Calculated properties

When Pm3̄m iron rhodium (100) on top of Fm3̄m calcium selenide (100) is calculated with r2SCAN+rVV10 (remark: this method failed a lab check: work of separation), the interfacial work of separation is 1.55 J m-2.
When P6/mmm LaCu₂(101̄1) on top of P6₃mc gallium nitride (101̄0) is calculated with r2SCAN+rVV10 (remark: this method failed a lab check: work of separation), the interfacial work of separation is 2.58 J m-2.
We ran r2SCAN+rVV10 on Fm3̄m sodium chloride (100) on top of Pm3̄m cesium auride (110), lattice match 3 and found that its interfacial work of separation is 0.260 J m-2, its d_min (film–substrate) is 3.17 angstrom and its interfacial dipole shift is 0.196 eV.
When Im3̄m tungsten(110) on top of Fm3̄m palladium(110) is calculated with r2SCAN+rVV10, the interfacial work of separation is 5.14 J m-2, the d_min (film–substrate) is 2.54 angstrom and the ΔΦ (film relative to the substrate) is 0.0837 eV.
When R-3c Al2O3(01-12) on P-3m1 CaMg2N2(10-11), fit 2 is calculated with r2SCAN+rVV10, the interfacial work of separation is 1.58 J m-2, the d_min (film–substrate) is 1.92 angstrom and the interfacial dipole shift is 1.56 eV.
When Fm3̄m tantalum carbide (100) on top of P6₃/mmc titanium aluminum carbide 312 (0001), lattice match 2 is calculated with r2SCAN+rVV10, the interfacial work of separation is 3.82 J m-2, the d_min (film–substrate) is 2.26 angstrom and the ΔΦ (film relative to the substrate) is -1.14 eV.
We ran r2SCAN+rVV10 on Fm3̄m potassium bromide (100) on top of F4̄3m yttrium platinum antimonide (100) and found that its interfacial work of separation is 0.661 J m-2, its d_min (film–substrate) is 3.20 angstrom and its interfacial dipole shift is -2.05 eV.
When I4₁/a calcium tungstate (101) on top of C2/c lanthanum niobate (110) is calculated with r2SCAN+rVV10, the interfacial work of separation is 1.37 J m-2, the d_min (film–substrate) is 2.29 angstrom and the interfacial dipole shift is 0.130 eV.